Calculated properties

With LAK on r2SCAN geometries, we obtain for an O atom (bonded to 1 Ga and 2 Zn; 2.54 Å from the defect) at an O vacancy holding one H (charge -1; as H on metal; the missing O was bonded to 1 Ga and 2 Zn; nearest metals Zn at 1.8 Å, Zn at 2.5 Å, Ga at 2.7 Å, Zn at 3.4 Å and Ga at 3.8 Å) in amorphous InGaZnO4 with a low mass density of 5.53 g cm⁻³ (remark: such values missed their lab check; a learned potential made the glass; metals trap two of the electrons, and in HSE06 such forms are almost never as stable as charge +1) a ¹⁷O NMR quadrupolar coupling parameter C_Q of 4.20 MHz.